tantalum disulphide, two-dimensional crystal, bilayer, one layer rotated by 180°, S at the hollow site by LDA (VWN) -> density of states within about 0.2 eV of the Fermi level 0.745 states/eV per atom
TiSSe, two-dimensional crystal by LDA -> density of states within about 0.2 eV of the Fermi level 0.281 states/eV per atom
niobium(IV) sulfide, two-dimensional crystal, two monolayers stacked with a 180° twist, sulfur above niobium by LDA -> density of states within about 0.2 eV of the Fermi level 0.848 states/eV per atom
HfSTe, sheet, two layers, parallel, Te over S by PBE+D3(BJ) -> density of states within about 0.2 eV of the Fermi level 0.219 states/eV per atom, binding energy of the two layers 0.276 J/m²